Calculated properties

Within transition-state theory on HSE06-D3(BJ)//r2SCAN+rVV10, GeH4 adsorbed on amorphous HfO2 with 6.7 OH per nm² (1.19 nm² cell, gas at 10 Pa) (remark: not checked against measurements; one patch of a glass that a learned potential made) is found to have a log10 of the equilibrium fractional coverage by the intact molecule, ignoring reactions (250 °C) of -5.5.

Within transition-state theory on optB88-vdW//r2SCAN+rVV10, Mo(CO)6 adsorbed on a full inhibitor layer of iodoethane (bound by EtI + H* → C2H5* + HI; 4.5 per nm²) on amorphous Al<sub>2</sub>O<sub>3</sub> with 7.2 OH/nm² (cell footprint 1.11 nm², gas pressure set to 10 Pa) (remark: not checked against measurements; one patch of a glass that a learned potential made; the slab has a lower form; with estimated vibrations) is found to have a log10 of the equilibrium fractional coverage by the intact molecule, ignoring reactions (250 °C) of -5.7.

Tricarbonyl(trimethylenemethane)ruthenium adsorbed on a full inhibitor layer of butanethiol (bound by BuSH → C4H9S* + ½ H2; 6.1 per nm²) on clean Co(0001) (cell footprint 1.47 nm², gas pressure set to 10 Pa) was studied in transition-state theory on optB88-vdW//r2SCAN+rVV10 (remark: not checked against measurements; with estimated vibrations), where its log10 of the equilibrium fractional coverage by the intact molecule, ignoring reactions (250 °C) equals -10.8.

(cyclopentadienyl)tris(dimethylamido)hafnium adsorbed on a full inhibitor layer of 2,2,6,6-tetramethyl-3,5-heptanedione (enol) (bound by Hthd + OH* → C11H19O2* + H2O; 1.4 per nm²), less one molecule per cell, on amorphous SiO2 with 4.1 OH per nm² (1.45 nm² cell, gas at 10 Pa) was studied in transition-state theory on ωB97M-V//r2SCAN+rVV10 (remark: not checked against measurements; one patch of a glass that a learned potential made; the slab has a lower form; with estimated vibrations), where its log10 of the equilibrium fractional coverage by the intact molecule, ignoring reactions (250 °C) equals -5.2.

Within transition-state theory on r2SCAN+rVV10, tricarbonyl(trimethylenemethane)ruthenium adsorbed on a full inhibitor layer of bis(dimethylamino)dimethylsilane (bound by SiMe2(NMe2)2 → SiC4H12N* + C2H6N*; 1.1 per nm²) on bare TiN(100) (1.78 nm² cell, gas at 10 Pa) (remark: not checked against measurements; its electronic state is in doubt; with estimated vibrations) is found to have a log10 of the equilibrium fractional coverage by the intact molecule, ignoring reactions (250 °C) of -6.1.

Within transition-state theory on rev-vdW-DF2//r2SCAN+rVV10, (cyclopentadienyl)tris(dimethylamido)hafnium adsorbed on a full inhibitor layer of butanoic acid (bound by nPrCOOH → C4H7O2* + ½ H2; 6.3 per nm²), less one molecule per cell, on bare Ru(0001) (1.57 nm² cell, gas at 10 Pa) (remark: not checked against measurements; with estimated vibrations) is found to have a log10 of the equilibrium fractional coverage by the intact molecule, ignoring reactions (250 °C) of -11.2.

Within transition-state theory on rev-vdW-DF2//r2SCAN+rVV10, 1,3-diisopropylimidazol-2-ylidene adsorbed on bare W(110) (1.13 nm² cell, gas at 10 Pa) (remark: this method missed its lab check on desorption) is found to have a log10 of the equilibrium fractional coverage by the intact molecule, ignoring reactions (250 °C) of 0.0.

Within transition-state theory on HSE06-D3(BJ)//r2SCAN+rVV10, MoO2Br2 adsorbed on a full inhibitor layer of acetylacetone (enol) (bound by Hacac + NH2* → C5H7O2* + NH3; 3.4 per nm²) on non-crystalline Si<sub>3</sub>N<sub>4</sub> with 4.3 surface NH<sub>2</sub> and 4.3 surface NH per square nanometer (cell footprint 1.16 nm², gas pressure set to 10 Pa) (remark: not checked against measurements; one patch of a glass that a learned potential made; the slab has a lower form; with estimated vibrations) is found to have a log10 of the equilibrium fractional coverage by the intact molecule, ignoring reactions (400 °C) of -5.8.

Within transition-state theory on r2SCAN+rVV10, bis(ethylcyclopentadienyl)ruthenium adsorbed on a full inhibitor layer of (dimethylamino)trimethylsilane (bound by SiMe3(NMe2) + H* → SiC3H9* + C2H7N; 3.9 per nm²) on amorphous Ta2O5 with 4.7 OH per nm² (1.27 nm² cell, gas at 10 Pa) (remark: not checked against measurements; crowded by its periodic images; one patch of a glass that a learned potential made; the slab has a lower form; with estimated vibrations) is found to have a log10 of the equilibrium fractional coverage by the intact molecule, ignoring reactions (250 °C) of -7.7.

Within transition-state theory on r2SCAN+rVV10, Hf(NO3)4 adsorbed on a full inhibitor layer of acetylacetone (enol) (bound by Hacac → C5H7O2* + ½ H2; 2.7 per nm²), less one molecule per cell, on clean Cu(111) (cell footprint 1.48 nm², gas pressure set to 10 Pa) (remark: not checked against measurements; with estimated vibrations) is found to have a log10 of the equilibrium fractional coverage by the intact molecule, ignoring reactions (250 °C) of 0.0.

TaCl5 adsorbed on clean Mo(110) (cell footprint 1.12 nm², gas pressure set to 10 Pa) was studied in transition-state theory on r2SCAN+rVV10, where its log10 of the equilibrium fractional coverage by the intact molecule, ignoring reactions (250 °C) equals 0.0.